First-principles data

Ca3Zn2Si4 in C2/m, No. 12 by r²SCAN → average Ca Bader charge 1.39 e, average Zn Bader charge -0.33 e, average Si Bader charge -0.88 e
Pt5SiBi in P4/mmm, No. 123 by r²SCAN → mean atomic volume 16.8 Å^3/atom
KGd2CuMo4O16 in C2/c, No. 15 by r²SCAN → Néel temperature 0.15 K, T_MF 1.0 K, Curie-Weiss temperature θ_CW -1.4 K, bandwidth of the spin-wave dispersion 0.078 meV, maximum magnon velocity v_max 0.037 km s⁻¹
MnZrTaO6 in P42nm by r²SCAN+U → valence-band separation E_v1 − E_v2 within the VBM spin channel 0.00 eV
CuGaTe4Cl4 in P21/c by r²SCAN+rVV10 → energy above the convex hull 0.0 meV/atom, cohesive energy E_c 2.98 eV atom⁻¹, mass density 4.49 g cm⁻³, formation energy per atom including spin-orbit coupling -0.732 eV atom⁻¹
KYHP3O10 in P-1, No. 2 by r²SCAN → distance between the nearest hydrogen and oxygen atoms 1.02 Å, distance between the nearest phosphorus and oxygen atoms 1.49 Å, distance between the nearest yttrium and oxygen atoms 2.29 Å, distance between the nearest potassium and oxygen atoms 2.69 Å
Gd2CBr2 in P-3m1, No. 164 by r²SCAN+rVV10 → Gd atomic magnetic moment μ(Gd) 6.95 μ_B, C atomic magnetic moment μ(C) -0.19 μ_B
Ti2FeCo3 in R-3m, No. 166 by r²SCAN → principal EFG component V_zz at the Ti site -0.12 ×10²¹ V/m², η_Q(Ti) 0.00, absolute value of eQV_zz/h at the titanium nucleus 0.740 MHz, frequency of the uppermost Ti NQR line 0.159 MHz, principal EFG component V_zz at the Fe site -3.87 ×10²¹ V/m², η_Q(Fe) 0.00